| Formula | Space group | System | Theory | me* [mₑ] |
|---|---|---|---|---|
| TiCa4N4 | P-1 | uniaxial ε_[001] = -3%, ε⊥ = 0 | PBEsol | 0.52 |
| ordered AlAs0.75Sb0.25 | R3m | - | HSEsol | 0.31 |